KMgCuSe2 [P2/c] was studied in r2SCAN meta-GGA, where its bulk modulus equals 21 GPa.
Pt3Ag7 [Pmm2] was studied in EAM (force field), where its bulk modulus equals 124 GPa.